r2SCAN+rVV10 run on (0001) surface of ruthenium with every fcc hollow occupied by one hydrogen atom, C atom (in C16H40N4Ta, which has no bond to the surface; bonded to N and 3 C) of reacted Ta(NtBu)(NEt2)3 (turned into C16H40N4Ta (with H from the slab, with no bond to the surface)), adsorbate coverage of 0.63 per nm² (remark: other products may be lower) finished: d(C–N) = 1.44 Å, r(C-C) = 1.53 Å, height along the surface normal, measured from the adsorbate-free slab's topmost heavy atom = 7.8 Å